Within DFT (r2SCAN), ScRh4 (I4/m) is found to have a volume per atom of 14.7 Å^3/atom.
Within DFT (r2SCAN), La2Ag5Al3 (P-4m2) (remark: metallic, and in good metals electrons carry most of the heat) is found to have a bulk/shear modulus ratio of 3.64, a P-wave velocity V_P of 3.88 km s⁻¹, a shear wave velocity of 1.74 km s⁻¹, an average acoustic velocity of 1.96 km s⁻¹, a Debye temp. of 209 K and a glass limit of κ_lat of 0.52 W m⁻¹ K⁻¹.
RbRh2BiSb (I4mm) was studied in r2SCAN+rVV10, where its average QTAIM charge of Rb equals 0.74 e, its average QTAIM charge of Rh equals -0.44 e, its average QTAIM charge of Bi equals 0.06 e and its average QTAIM charge of Sb equals 0.08 e.
C11H10Cu2I2N2S (P-1) was studied in r2SCAN+rVV10, where its volume per atom equals 12.5 Å^3/atom.
CoN2Se2 (C2/m) was studied in r2SCAN+rVV10, where its dip position in the reflection spectrum equals 610 nm and its reflectance R(λ_dip) equals 34 %.
As measured, S (orthorhombic, Fddd) has a refractive index of 2.04 (at 589 nm). As measured, S (α, orthorhombic, Fddd) has a refractive index of 2.0377 (at 589 nm, orthorhombic). S (P3221) was studied in r2SCAN+rVV10 shifted to the HSE06 gap, where its refractive index perpendicular to the c axis at 589 nm equals 2.21 and its index of refraction for c-polarized light (589 nm) equals 3.00.
Within r2SCAN+rVV10, C16H19NO3 (P-1) is found to have a volume per atom of 8.5 Å^3/atom.
Within r2SCAN+U, CoFeP2O7 (P1) is found to have an average QTAIM charge of Co of 1.50 e, an average QTAIM charge of Fe of 1.55 e, an average QTAIM charge of P of 3.90 e and an average QTAIM charge of O of -1.55 e.
CaRu4P3 (P4/mmm) was studied in DFT (r2SCAN), where its electric field gradient V_zz at Ca equals -2.34 ×10²¹ V/m², its EFG asymmetry (Ca) equals 0.00, its absolute value of eQV_zz/h at the calcium nucleus equals 2.31 MHz, its highest pure quadrupole resonance frequency of calcium equals 0.496 MHz, its electric field gradient V_zz at Ru equals 2.60 ×10²¹ V/m² and its EFG asymmetry (Ru) equals 0.45.
Na3Mn2USe6 (C2/m) was studied in DFT (r2SCAN), where its net magnetization equals 0.92 μB per atom.
Within DFT (r2SCAN), Y3RhO6 (R-3) is found to have a volume per atom of 13.7 Å^3/atom.
Ni13Ga5 (C2/m) was studied in DFT (r2SCAN), where its electronic density of states at the Fermi level N(E_F) equals 0.65 per eV per atom.
Within DFT (r2SCAN), Pt4Cu3Ga (I4/mmm) is found to have an electronic density of states at the Fermi level N(E_F) of 0.37 per eV per atom.
Within r2SCAN+U, DyCrO4 (I4122) is found to have a N_V (300 K) of 6e+20 cm^-3, a VB1–VB2 splitting in the spin channel of the VBM of 0.00 eV and a splitting between the highest spin-up and highest spin-down valence states of 2.10 eV.
Tl2PtI5 (Fmmm) was studied in r2SCAN+rVV10, where its Fermi-level density of states g(E_F) in the presence of SOC equals 0.07 per eV per atom.
C26H32N6NiO8 (P-1) was studied in r2SCAN+rVV10, where its formation energy equals -0.22 eV atom⁻¹.
Within DFT (r2SCAN), Ti2InC (R3m) is found to have a CIE L* of 74, an a* of 0.00, a CIELAB b* of 1 and a colour coordinate C* (CIELAB) of 1.
Within DFT (r2SCAN), Hf3Ti2In4 (C2/m) is found to have an average QTAIM charge of Hf of 0.67 e, an average QTAIM charge of Ti of 0.79 e and an average QTAIM charge of In of -0.89 e.
CaHfO3 (Cmcm) was studied in DFT (r2SCAN), where its density of states effective mass for electrons equals 0.76 m_0, its conduction band effective density of states N_c at room temperature equals 1.7e+19 cm^-3, its CB1–CB2 separation equals 0.27 eV, its effective mass of holes equals 1.4 m_0, its m*_DOS,h equals 3.2 m_0 and its N_V (300 K) equals 1.4e+20 cm^-3.
Within DFT (r2SCAN), Li4AgGaAl2 (P-4m2) is found to have an optical dielectric constant (real part, 633 nm) of 2.5 and an absorptive part ε_2 of the complex permittivity for 633 nm light of 7.1.
Sc4CPSe2 (P2/m) was studied in DFT (r2SCAN), where its volume per atom equals 18.0 Å^3/atom.
Within DFT (r2SCAN), Ba6MgZn5 (Cmmm) is found to have a closest Ba–Zn contact distance of 3.49 angstrom and a closest Ba–Mg contact distance of 3.64 angstrom.
Within r2SCAN+rVV10, CH3N5 (P212121) is found to have a CBM effective mass of 2.10 m_0.
CsBa2ReO6 (R-3) was studied in DFT (r2SCAN), where its calculated lowest direct bandgap including spin-orbit interaction equals 2.63 eV.